ZnO:F (P63mc, [F] = 1.2×10²¹ cm⁻³, 2.78% of O sites), regularly spaced neutral dopants, constrained to the pristine r2SCAN cell, no SO coupling
functional: HSE06 on r2SCAN geometries
remark: this method missed its lab check
height of the Fermi level above the valence band top: 3.543 eV
absorption-edge blueshift: 1.174 eV
conduction-electron optical mass m_opt: 0.441 m₀
unscreened plasma energy ħω_p: 1.92 eV

Se-doped GaAs (F-43m, 3.4×10²⁰ cm⁻³, 1.56% of As sites substituted), regularly spaced neutral dopants, constrained to the pristine r2SCAN cell, no SO coupling
functional: TASK on r2SCAN geometries
remark: the same calculation in HSE06 missed its lab check; the sampled k-points may miss some valleys
height of the Fermi level above the valence band top: 2.073 eV
absorption-edge blueshift: 0.583 eV
conduction-electron optical mass m_opt: 0.195 m₀
unscreened plasma energy ħω_p: 1.56 eV

heavily phosphorus-doped 4H-SiC (P6_3mc) with 0.781% silicon-site substitution (3.8×10²⁰ cm⁻³), periodic supercell, dopant charge state q = 0, k site next to 4 C, undoped r2SCAN cell parameters, site point group 3m, SOC not included
functional: TASK on r2SCAN geometries
remark: the same calculation in HSE06 missed its lab check; another form is close in energy, and other methods may prefer it
height of the Fermi level above the valence band top: 3.171 eV
conduction-electron optical mass m_opt: 0.390 m₀
unscreened plasma energy ħω_p: 1.16 eV

InGaZnO4 (R3m) with Hf on 25% of the Ga sites (3.1×10²¹ cm⁻³), crystal with Ga and Zn in separate layers, periodic array of neutral dopants, at the undoped r2SCAN lattice, no spin-orbit coupling
functional: r²SCAN
remark: the same calculation in HSE06 missed its lab check; the Fermi level is uncertain
height of the Fermi level above the valence band top: 3.844 eV
absorption-edge blueshift: 2.099 eV

GaAs (F-43m) with Se on 6.25% of the As sites (1.4×10²¹ cm⁻³), periodic array of neutral dopants, at the undoped r2SCAN lattice, no spin-orbit coupling
functional: TASK on r2SCAN geometries
remark: the same calculation in HSE06 missed its lab check; the Fermi level is uncertain; the sampled k-points may miss some valleys
height of the Fermi level above the valence band top: 2.352 eV
absorption-edge blueshift: 0.909 eV

In₂O₃ (space group Ia-3) with 6.25% of the In atoms replaced by Nb (1.9×10²¹ cm⁻³), neutral dopants periodically arranged on sites of symmetry 2 with 6-fold oxygen coordination, undoped lattice constants from r2SCAN, SOC omitted
functional: TASK on r2SCAN geometries
remark: the same calculation in HSE06 missed its lab check; another form is close in energy, and other methods may prefer it; the Fermi level is uncertain
height of the Fermi level above the valence band top: 4.233 eV
absorption-edge blueshift: 1.592 eV

ZnO (P63mc) with Ga on 2.78% of the Zn sites (1.2×10²¹ cm⁻³), periodic array of neutral dopants, at the undoped r2SCAN lattice, no spin-orbit coupling
functional: r²SCAN
remark: the same calculation in HSE06 missed its lab check
height of the Fermi level above the valence band top: 2.385 eV
absorption-edge blueshift: 1.290 eV
conduction-electron optical mass m_opt: 0.470 m₀
unscreened plasma energy ħω_p: 1.86 eV

ZnO:Br (P63mc, [Br] = 2.6×10²¹ cm⁻³, 6.25% of O sites), regularly spaced neutral dopants, constrained to the pristine r2SCAN cell, no SO coupling
functional: TASK on r2SCAN geometries
remark: the same calculation in HSE06 missed its lab check; the Fermi level is uncertain
height of the Fermi level above the valence band top: 3.535 eV
absorption-edge blueshift: 1.704 eV

InGaZnO₄ (space group R3m) doped with 1.4×10²¹ cm⁻³ Hf on 11.1% of the Zn sites, non-SOC calculation, crystal with distinct Ga and Zn layers, ordered array of charge-neutral dopants, undoped lattice constants from r2SCAN
functional: r²SCAN
remark: the same calculation in HSE06 missed its lab check
height of the Fermi level above the valence band top: 3.708 eV
absorption-edge blueshift: 1.965 eV
conduction-electron optical mass m_opt: 0.636 m₀
unscreened plasma energy ħω_p: 2.43 eV

GaN:O (P63mc, [O] = 2.7×10²¹ cm⁻³, 6.25% of N sites), regularly spaced neutral dopants, constrained to the pristine r2SCAN cell, no SO coupling
functional: r²SCAN
remark: the same calculation in HSE06 missed its lab check; the Fermi level is uncertain
height of the Fermi level above the valence band top: 3.832 eV
absorption-edge blueshift: 1.831 eV

3C-SiC (F-43m) with N on 6.25% of the C sites (3.0×10²¹ cm⁻³), periodic array of neutral dopants, at the undoped r2SCAN lattice, no spin-orbit coupling
functional: HSE06 on r2SCAN geometries
remark: this method missed its lab check; the Fermi level is uncertain
height of the Fermi level above the valence band top: 3.175 eV

Si₃Ge (space group P-4m2) in which As replaces 6.25% of the Ge atoms (7.5×10²⁰ cm⁻³), ordered-alloy model without spin-orbit coupling, periodic arrangement of neutral dopant atoms, undoped bulk r2SCAN cell dimensions
functional: LAK on r2SCAN geometries
remark: the same calculation in HSE06 missed its lab check; the sampled k-points may miss some valleys
height of the Fermi level above the valence band top: 1.282 eV
conduction-electron optical mass m_opt: 0.461 m₀
unscreened plasma energy ħω_p: 1.50 eV

ZnO:Sc (P63mc, [Sc] = 1.2×10²¹ cm⁻³, 2.78% of Zn sites), regularly spaced neutral dopants, constrained to the pristine r2SCAN cell, no SO coupling
functional: r²SCAN
remark: the same calculation in HSE06 missed its lab check
height of the Fermi level above the valence band top: 2.462 eV
absorption-edge blueshift: 1.367 eV
conduction-electron optical mass m_opt: 0.473 m₀
unscreened plasma energy ħω_p: 1.85 eV

antimony-doped 3C-SiC (F-43m) with [Sb_Si] = 4.5×10²⁰ cm⁻³ (0.926% of that sublattice), regularly spaced neutral dopants, constrained to the pristine r2SCAN cell, no SO coupling
functional: TASK on r2SCAN geometries
remark: the same calculation in HSE06 missed its lab check
height of the Fermi level above the valence band top: 2.290 eV
conduction-electron optical mass m_opt: 0.309 m₀
unscreened plasma energy ħω_p: 1.41 eV

P42/mnm phase of SnO₂ in which tantalum substitutes for 3.12% of the tin atoms (8.6×10²⁰ dopants per cm³), regularly spaced neutral dopants, constrained to the pristine r2SCAN cell, no SO coupling
functional: LAK on r2SCAN geometries
remark: the same calculation in HSE06 missed its lab check; the Fermi level is uncertain
height of the Fermi level above the valence band top: 3.311 eV
absorption-edge blueshift: 1.283 eV

SiGe (F-43m) with P on 3.7% of the Ge sites (8.7×10²⁰ cm⁻³), ordered alloy, periodic array of neutral dopants, at the undoped r2SCAN lattice, no spin-orbit coupling
functional: LAK on r2SCAN geometries
remark: the same calculation in HSE06 missed its lab check; the Fermi level is uncertain
height of the Fermi level above the valence band top: 1.332 eV